Computed values

niobium nickel silicide (NbNiSi2) (P4/nmm), neutral Si antisite on the Nb site (Si_Nb), 32 atoms per supercell by OFR2 (remark: doubtful) => total magnetization of the cell 2.589 Bohr magnetons
CuPbAsO4 (P-1), neutral O self-interstitial (O_i), 28 atoms per supercell by MGGAC => total magnetization of the cell 1.998 Bohr magnetons, maximum spin magnetic moment on a single atom 0.629 Bohr magnetons
potassium hexahydridosilicate (Fm-3m), neutral interstitial F atom (F_i), 36 atoms per supercell by revTPSS => total magnetization of the cell 1 Bohr magnetons, maximum spin magnetic moment on a single atom 0.133 Bohr magnetons
CsCl-type potassium fluoride, S replacing F (S_F), substitution level 1/16 by HLE17 => total magnetization of the cell 1 Bohr magnetons, maximum spin magnetic moment on a single atom 0.558 Bohr magnetons